Simulation summary

r2SCAN run on cubic AlFeNaH6 (space group F-43m, no. 216), (110)-oriented surface, nonmagnetic calculation (remark: perhaps lowered by a distortion) finished: surface energy σ = 0.15 J/m^2
r2SCAN+rVV10 run on triclinic Bi4O7 (space group P-1, no. 2) finished: shear modulus μ = 43 GPa, modulus of elasticity = 111 GPa
r2SCAN+DMFT at 600 K with a fixed double counting, paramagnetic run on Zr2Fe3Si (space group P63/mmc) finished: energy gap from paramagnetic DMFT = 0.0 eV, long-time μ_loc (DMFT) = 0.95 μB
r2SCAN+DMFT at 600 K with a fixed double counting run on Ti2VPd (space group P4/mmm) finished: magnetic-ion contribution to the states at the poorer edge of the DMFT gap (0 if there is no gap or a wide band sets it) = 0.00 %
r2SCAN+rVV10 run on monoclinic Pd3Te4 (space group C2/m, no. 12), (20-1)-oriented surface finished: work function φ = 4.89 eV
r2SCAN run on rhombohedral IrMg3O6 (space group R3, no. 146) finished: volume per atom = 10.4 Å^3/atom
r2SCAN run on tetragonal TiSb2 (space group I4/mcm, no. 140) finished: net magnetization = 0.00 Bohr magnetons per atom
r2SCAN+rVV10 run on sulvanite Cu3NbS4 (space group P-43m), (311) surface (remark: may be polar) finished: surface energy σ = 0.80 J/m^2